Computed values

Formula  Symmetry  Method  ρ × λ (worst axis) [×10⁻¹⁶ Ω m²]
LaRh2Ge2  #129  r2SCAN  44.6